Crystal & Space group & Functional & Remark & Result \\
\hline
orthorhombic YZr2F11 & No. 72 & r2SCAN shifted to the HSE06 gap & - & lowest photon energy with direct absorption coefficient α_dir ≥ 1 μm⁻¹ 8.48 eV; calculated absorption onset relative to the band gap 0.28 eV; lowest photon energy with direct absorption coefficient α_dir ≥ 10 μm⁻¹ 8.88 eV; α at 589 nm (direct transitions only) 0.00 per μm; ideal PCE at 0.5 μm absorber thickness (direct transitions only) 0.0 % \\
Ba2GaAl4Ge3 & P-4m2 & DFT-r2SCAN & - & average Bader charge of Ba 1.21 e; average Bader charge of Ga -1.18 e; average Bader charge of Al 1.08 e; average Bader charge of Ge -1.85 e \\
hexagonal La3UO6Cl3 & No. 176 & r2SCAN shifted to the HSE06 gap & - & long-wavelength refractive index 2.09; clamped-ion dielectric permittivity ε(∞) 4.37; index of refraction n for 589 nm light 2.15; birefringence in the long-wavelength limit 0.041; 589 nm birefringence 0.046; Vd 24 \\
trigonal CoAlPaO6 & No. 149 & r2SCAN+U & - & ΔE to next VB (same spin) 0.04 eV \\
tetragonal Ru2In2Ga & No. 127 & DFT-r2SCAN & - & interband part of Im ε(ω) at a photon energy of 3 eV 9.3; interband part of Im ε(ω) at a photon energy of 5 eV 13 \\
orthorhombic Pd2PtAg5 & No. 55 & DFT-r2SCAN & - & worst-axis ρ0λ 16.7 ×10⁻¹⁶ Ω m² \\
monoclinic Zr6C5 & No. 12 & DFT-r2SCAN & - & stiffness coefficient c44 148 GPa; stiffness coefficient c55 150 GPa; stiffness coefficient c66 145 GPa; stiffness coefficient c15 -7.2 GPa; stiffness coefficient c25 10.9 GPa; stiffness coefficient c35 1.0 GPa \\
Hf4WZn3 & P4/mmm & DFT-r2SCAN & - & interband part of Im ε(ω) at a photon energy of 3 eV 17; interband part of Im ε(ω) at a photon energy of 5 eV 9.2 \\
tetragonal Sr2Pd4SnBi3 & No. 115 & r2SCAN+rVV10 & - & calculated density 9.12 g cm⁻³ \\
TiPd6Pt & P4/mmm & DFT-r2SCAN & - & dNN(Pd–Pd) 2.71 angstrom; first-neighbor distance r(Ti–Pd) 2.74 angstrom; first-neighbor distance r(Pd–Pt) 2.76 angstrom \\
hexagonal Hf3Zr3CuSb2 & No. 189 & DFT-r2SCAN & - & EFG Vzz (Hf) 7.39 ×10²¹ V/m²; EFG asymmetry (Hf) 0.33; absolute value of eQV_zz/h at the hafnium nucleus 602 MHz; highest NQR transition frequency for Hf 128 MHz; EFG Vzz (Zr) -6.10 ×10²¹ V/m²; EFG asymmetry (Zr) 0.83 \\
cubic CuNi2Se4 & No. 227 & DFT-r2SCAN & - & interband part of Im ε(ω) at a photon energy of 0.5 eV 65; interband part of Im ε(ω) at a photon energy of 0.75 eV 29; interband part of Im ε(ω) at a photon energy of 1 eV 26; interband part of Im ε(ω) at a photon energy of 1.25 eV 20; interband part of Im ε(ω) at a photon energy of 1.5 eV 17; interband part of Im ε(ω) at a photon energy of 2 eV 16 \\
cubic LaNi4Zn & No. 216 & DFT-r2SCAN & - & EFG Vzz (La) 0.00 ×10²¹ V/m²; EFG Vzz (Ni) -2.37 ×10²¹ V/m²; EFG asymmetry (Ni) 0.00; absolute value of eQV_zz/h at the nickel nucleus 9.27 MHz; highest NQR transition frequency for Ni 4.64 MHz; EFG Vzz (Zn) 0.00 ×10²¹ V/m² \\
orthorhombic AgGa4Se7 & No. 31 & r2SCAN+rVV10 & - & saturation magnetisation μ_0M_s 0.036 T; spin polarization at the Fermi level -7 % \\
rhombohedral Rb4Ac3PuS8 & No. 166 & r2SCAN+rVV10 shifted to the HSE06 gap & - & lowest photon energy with direct absorption coefficient α_dir ≥ 1 μm⁻¹ 3.17 eV; calculated absorption onset relative to the band gap 0.33 eV; lowest photon energy with direct absorption coefficient α_dir ≥ 10 μm⁻¹ 4.48 eV; α at 589 nm (direct transitions only) 0.00 per μm; ideal PCE at 0.5 μm absorber thickness (direct transitions only) 1.6 % \\
LiBaNb2O6F & I-4m2 & DFT-r2SCAN & - & occupation n_2p per F atom 5.8; occupied F 2p band center relative to the valence band maximum -4.04 eV \\
orthorhombic HgCd2SeS2 & No. 36 & r2SCAN+rVV10 & - & average atomic basin volume of mercury from Bader analysis 25.9 Å3; average atomic basin volume of cadmium from Bader analysis 21.0 Å3; average atomic basin volume of selenium from Bader analysis 32.2 Å3; average atomic basin volume of sulfur from Bader analysis 28.9 Å3 \\
hexagonal HfZrBiAs & No. 186 & DFT-r2SCAN & - & average Bader charge of Hf 1.57 e; average Bader charge of Zr 1.50 e; average Bader charge of Bi -1.23 e; average Bader charge of As -1.85 e \\
monoclinic Ni8Ga2Si & No. 12 & DFT-r2SCAN & - & interband part of Im ε(ω) at a photon energy of 3 eV 8.2; interband part of Im ε(ω) at a photon energy of 5 eV 8.5 \\
monoclinic K2YP2S7 & No. 5 & r2SCAN+rVV10 & - & EFG Vzz (Y) -5.31 ×10²¹ V/m²; EFG asymmetry (Y) 0.47 \\
monoclinic Tl2HoYSe4 & No. 10 & r2SCAN+rVV10 shifted to the HSE06 gap & 4f levels left out & calculated absorption onset relative to the band gap 1.26 eV; lowest photon energy with direct absorption coefficient α_dir ≥ 10 μm⁻¹ 3.47 eV; α at 589 nm (direct transitions only) 0.00 per μm; ideal PCE at 0.5 μm absorber thickness (direct transitions only) 3.0 % \\
monoclinic Cs3Cr2O8H & No. 15 & DFT-r2SCAN & - & ΔE_hull 3 meV/atom; cohesive energy 4.43 eV per atom; calculated density 3.92 g cm⁻³ \\
orthorhombic Pr(HSeO3)(SeO3) & No. 29 & r2SCAN+rVV10 & - & hole effective mass along [100] 4.8 m₀; hole effective mass along [010] 6.1 m₀; hole effective mass along c 39 m₀ \\
orthorhombic half-doped LSMO & No. 44 & r2SCAN+U & - & worst-axis ρ0λ 33.3 ×10⁻¹⁶ Ω m²; spin polarization of the current 100 % \\